Simulation summary

crystal & space group & case & theory & remark & result \\
\hline
tantalum disilicide & P6222 & free-standing 1.2 nm thick (10-10) film, 17 atomic layers, symmetric Si termination, as-cut d12 = 0.66 Å to the subsurface Si layer, T = 300 K, I ∥ [1-210], atomic-sphere projection & r²SCAN & - & ballistic conductance projected onto layer 1 from the top (Si), normalised to the total 7.7 %; ballistic conductance projected onto layer 2 from the top (Si), normalised to the total 1.2 %; ballistic conductance projected onto layer 3 from the top (Ta), normalised to the total 18.8 %; ballistic conductance projected onto layer 4 from the top (Si), normalised to the total 1.8 %; ballistic conductance projected onto layer 5 from the top (Si), normalised to the total 1.4 %; ballistic conductance projected onto layer 6 from the top (Ta), normalised to the total 7.2 % \\
tantalum mononitride & Fm-3m & free-standing 2.2 nm thick (100) film, 10-layer slab at 300 K, current in the [011] direction, from site projections within atomic spheres & r²SCAN & - & layer-resolved ballistic conductance fraction (layer 1 from the top, mixed Ta–N plane) 10.9 %; layer-resolved ballistic conductance fraction (layer 2 from the top, mixed Ta–N plane) 11.3 %; layer-resolved ballistic conductance fraction (layer 3 from the top, mixed Ta–N plane) 9.5 %; layer-resolved ballistic conductance fraction (layer 4 from the top, mixed Ta–N plane) 8.7 %; layer-resolved ballistic conductance fraction (layer 5 from the top, mixed Ta–N plane) 9.6 %; layer-resolved ballistic conductance fraction (layer 6 from the top, mixed Ta–N plane) 9.6 % \\
cobalt monosilicide & P213 & free-standing 0.66 nm thick (100) film, 12 at. layers, each face Co/Si-term. and cut 0.87 Å above next Co/Si layer, ordered Cl(ads) on top face, 5.2 at./nm², T = 300 K, I ∥ higher-conductance in-plane <100>, atomic-sphere-projected & r²SCAN & a lower magnetic state may have been missed; magnetic here, unlike the bulk, perhaps spuriously; functionals differ widely on its moments; very sensitive to the Fermi level & ballistic conductance projected onto layer 6 from the top (Si), normalised to the total 1.1 %; ballistic conductance projected onto layer 7 from the top (Si), normalised to the total 0.9 %; ballistic conductance projected onto layer 8 from the top (Co), normalised to the total 9.6 %; ballistic conductance projected onto layer 9 from the top (Co), normalised to the total 24.3 %; ballistic conductance projected onto layer 10 from the top (Si), normalised to the total 3.3 %; ballistic conductance projected onto layer 11 from the top (Si), normalised to the total 2.2 % \\